First-principles data

otherwise H-passivated Si(001)-2×1 surface with non-rebonded SB steps, reaction SiH2CH3* + H* → SiH2* + CH4(g) (elimination from an adsorbed fragment; the group's CH3 leaves with the other site's H) at two neighbouring atoms of a step's edge (Si-SiH2CH3 and Si-H), 4.73 nm² cell | transition-state theory on r2SCAN+rVV10 (remark: not checked against measurements) | log k (base 10, s⁻¹), 400 °C -8.9 | log k (base 10, s⁻¹), 600 °C -3.9 | log k (base 10, s⁻¹), 800 °C -0.8 | log k (base 10, s⁻¹), 1000 °C 1.3